Computed values

amorphous HfO2 with 6.7 OH per nm², reaction O-H* + GeCl4 → O-GeCl3* + HCl, 1.19 nm² cell, gas at 10 Pa; transition-state theory on optB88-vdW//r2SCAN+rVV10 (remark: not checked against measurements; one patch of a glass that a learned potential made); Arrhenius activation energy for desorption of the gaseous product at 250 °C 0.30 eV; base-10 logarithm of the product desorption rate constant in s⁻¹ at 250 °C 11.7
α-cristobalite SiO2(101) surface with a single-silanol density of 4.9 nm⁻², reaction O-H* + RuCp2 → O-Ru(C5H5)* + CpH (RuCp2 = bis(cyclopentadienyl)ruthenium), surface cell area 1.63 nm², p = 10 Pa; transition-state theory on HSE06-D3(BJ)//r2SCAN+rVV10 (remark: not checked against measurements); Arrhenius activation energy for desorption of the gaseous product at 250 °C 1.51 eV; base-10 logarithm of the product desorption rate constant in s⁻¹ at 250 °C 4.1